compound & system & theory & remark & isotropic hyperfine constant a(²⁹Si) [MHz] & ²⁹Si dipolar hyperfine coupling T (A∥ = a$_{iso}$ + 2T) [MHz] \\
\hline
Si & Au–Al defect pair (AuSi–AlSi), charge +1, spin 1/2, about Cs symmetry, nucleus: Si with 4 Si at 2.33 to 2.36 Å, 6.17 Å from the atom with the most spin, mean of 2 alike & HSE06 & the isotropic part lacks core polarization & -6.68 & -4.05 \\